Computed values

PET-OMat-S (machine-learned potential) run on Sc2Ta2Al3 (P6/mmm) finished: G_VRH = 79.31 GPa, Young's modulus (Voigt–Reuss–Hill average) = 191.0 GPa, C11 = 214.7 GPa, C12 = 61.45 GPa, C13 = 37.75 GPa, C33 = 265.4 GPa
MACE-MPA-0 (machine-learned potential) run on BiPb2TaO6 (Fm-3m) finished: V/N = 16.0 A^3/atom
DFT-r2SCAN run on monoclinic HfO2 (remark: doubtful: it includes the strain energy of another functional's geometry) finished: total energy with respect to the Pbca structure = -9.90 meV/atom
DFT-PBEsol run on CdTeMoO6, sheet finished: calculated direct gap Eg,dir = 3.301 eV
MACE-MPA-0 (machine-learned potential) run on SbBN2 (R3m) finished: V/N = 10.8 A^3/atom
DFT-PBE run on Ga3AsSb2 (Imm2), uniaxial strain ε = +0.5% along [010] finished: a-axis lattice constant = 4.294 Å, lattice constant b = 12.93 Å, c lattice constant = 6.038 Å, ρ = 5.228 g/cm^3, mean nearest-neighbor separation = 2.566 Å, shortest Ga–X distance (X in the first shell) = 2.502 Å
DFT-PBE run on Cs2AgInCl6 double perovskite (Fm-3m), at 2 GPa finished: minimum optical phonon frequency ω_min at the Γ point (imaginary modes negative) = 31.13 cm-1, signed birefringence (nε − nω) = 0.000
DFT-PBE run on ScGaO3 (P63/mmc) finished: V/N = 11.5 A^3/atom
DFT-PBEsol run on ZnHgTe2 (P4/mmm) finished: V/N = 25.1 A^3/atom
HSE06@PBE run on AlIn5P6 (Cm), lattice fixed to that of AlGa5P6 finished: calculated VBM–CBM gap = 2.01 eV
SevenNet-l3i5 (machine-learned potential) run on Mn6GaSn (P-6m2) finished: formation energy from the elements = 0.06 eV per atom
PET-OMat-S (machine-learned potential) run on TiCo2Hg (Fm-3m) finished: V/N = 14.0 A^3/atom